Simulation summary

When partially Cl-substituted Ge(100)-(2×1):H (one H per dimer atom, 0.8 H nm⁻² exchanged for Cl) (A = 1.28 nm² per surface cell) is calculated with r2SCAN+rVV10 (remark: from a provisional projection), the mean Cl-Ge ICOHP (added Cl bonded to 1 Ge) is -6.02 eV and the mean Cl-Ge bond order ICOBI (added Cl bonded to 1 Ge) is 0.85.